As measured, OsSi (P213) has a band gap of 0.34 eV (cubic). When FeSi-type OsSi (P213, no. 198) is calculated with GW (G0W0@PBEsol), the theoretical VBM–CBM gap is 0.8 eV.

When SnTe2Zn (R3m, no. 160) is calculated with HSE06@PBE, the theoretical VBM–CBM gap is 0.5 eV.